DFT results

crystal; symmetry; system; theory; result
C2N2; Pbca; at 2 GPa; HSE06+D3; "longest distance from N to its first shell of neighbours 1.152 Å; change in volume -16.68 %"
In4GaAlN3As3; Cm; at 10 GPa; r2SCAN; "longest distance from N to its first shell of neighbours 2.271 Å; change in volume -8.977 %"
C₆H₂₂Br₄N₂Sn; P1̄, #2; under 1 GPa; r2SCAN+D3(BJ); "longest distance from N to its first shell of neighbours 1.035 Å; change in volume -6.345 %"
VNbN₂; Pmm2, #25; under uniaxial strain of +1% in the [010] direction; r2SCAN; "longest distance from N to its first shell of neighbours 2.184 Å; mean transverse strain -0.186 %"